Calculated properties

a-SiO2 with OH coverage of 4.1 nm⁻², C atom (in C4H12N2Sn; bonded to 3 H and N; one of 4 alike) of the adsorbed product of the step O-H* + O-Sn(NMe2)3* → (O)2Sn(NMe2)2* + HNMe2 (earlier: Sn(NMe2)4 binds at O-H and loses NMe2 as HNMe2), θ = 0.69 nm⁻² by r2SCAN ΔSCF on r2SCAN+rVV10 geometries (remark: its lab check passed, but had no case like this; one small patch, and a learned potential made the glass; the surface is metastable, as it has a lower form; the product may have lower forms) -> core-level C 1s binding energy (from the vacuum level of the adsorbate-free surface, calibrated to one measured line) 291.64 eV